{"formula": "Au6AsPO8", "sg": "P23", "case": "using the Ag6AsPO8 cell parameters", "xc": "r²SCAN", "remark": "doubtful", "density of states N(E) averaged over approximately E_F ± 0.4 eV [states/eV per atom]": 0.231}